| Compound | Space group | Case | Theory | Remark | Result |
|---|---|---|---|---|---|
| Mg5Zn4Al4 | P-1 | - | DFT-LDA | - | mean density of states in a window of roughly ±0.4 eV centred on EF 0.397 states/eV per atom |
| CoPt2Ni | No. 25 | (110)-oriented surface, 8.6-Å-thick slab | HSE06 hybrid DFT | - | computed band gap 0.0 eV |
| scheelite lutetium lithium fluoride | - | - | WC | - | volume per atom 12 A^3/atom |
| MgNi2P2 | No. 139 | point defect Co_Ni, 1 out of 10 | GGA-PBEsol | - | mean density of states in a window of roughly ±0.4 eV centred on EF 0.453 states/eV per atom |
| KHBr2 | No. 140 | point defect S_Br, 1 out of 16 | TASK | - | net magnetic moment of the simulation cell (spin only) 1 μB; max. atomic spin moment ms 0.553 μB |
| Ti3SiO8 | No. 71 | - | MACE-MPA-0 (machine-learned potential) | - | compression modulus 220 GPa |
| AuIn8 | No. 139 | (101)-oriented surface, 8.2-Å-thick slab | WC | - | computed band gap 0.0 eV |
| AgInSe2 | Pna21 | (100) surface, 11.0 Å film | HISS | - | E_vac − E_CBM 4.5 eV |
| La3ZnO | No. 74 | neutral point defect C_i, 30 atoms per supercell, pure elements as reference | r2SCAN+rVV10 | doubtful: the cell, or its vacuum, may be too small for this result | defect formation energy -0.1 eV |
| ScV2Ga4 | No. 139 | neutral point defect Ga_V, 28 atoms/cell | PBEsol+DMFT | - | max. long-lived d moment (PM state) 0.470 μB; largest unscreened (instantaneous) d-shell local moment 1.948 μB |
| Sr4Te3 | No. 166 | neutral point defect Te_i, 28 atoms/cell | r2SCAN meta-GGA | - | maximum host-atom displacement Δr_max 0.076 Å |
| Ta4V3 | No. 191 | neutral point defect Va_V, 28-atom host supercell, V-rich regime | GGA-PBEsol | - | defect formation energy 2.8 eV |